Task: estimate the r2SCAN+rVV10 result for MgSbS2Cl [No. 12].
Answer: average net Bader charge per Mg atom 1.71 e, average net Bader charge per Sb atom 1.34 e, average net Bader charge per S atom -1.10 e and average net Bader charge per Cl atom -0.85 e

Q: What does r2SCAN+U give for Cs2Co2Mo3O12 [P212121]?
A: The average net Bader charge per Cs atom is 0.89 e, the average net Bader charge per Co atom is 1.53 e, the average net Bader charge per Mo atom is 2.73 e and the average net Bader charge per O atom is -1.09 e.

Task: estimate the r2SCAN result for Ce2TaMoN6 [No. 14].
Answer: average net Bader charge per Ce atom 2.09 e, average net Bader charge per Ta atom 2.57 e, average net Bader charge per Mo atom 2.29 e and average net Bader charge per N atom -1.51 e

Q: What does r2SCAN+rVV10 give for C3H8Cl5N2NaO2Os [No. 2]?
A: The average net Bader charge per Cl atom is -0.53 e.

Task: estimate the r2SCAN+U result for Mg2InWO6 [No. 1].
Answer: average net Bader charge per Mg atom 1.76 e, average net Bader charge per In atom 1.97 e, average net Bader charge per W atom 2.87 e and average net Bader charge per O atom -1.39 e

Q: What does r2SCAN give for WCrMn [No. 74]?
A: The average net Bader charge per W atom is 0.03 e, the average net Bader charge per Cr atom is 0.15 e and the average net Bader charge per Mn atom is -0.18 e.

Q: What does r2SCAN+rVV10 give for FrAgCu2Cl4 [No. 23]?
A: The average net Bader charge per Fr atom is 0.88 e, the average net Bader charge per Ag atom is 0.57 e, the average net Bader charge per Cu atom is 0.54 e and the average net Bader charge per Cl atom is -0.63 e.

Q: What does r2SCAN+rVV10 give for C30H36N2O2 [No. 2]?
A: The average net Bader charge per C atom is 0.12 e, the average net Bader charge per H atom is 0.05 e, the average net Bader charge per O atom is -1.25 e and the average net Bader charge per N atom is -1.33 e.